Crystal & Symmetry & Theory & Theoretical electronic band gap [eV] \\
\hline
MgS3Sc2 & Pnma & HSE06 & 0.00 \\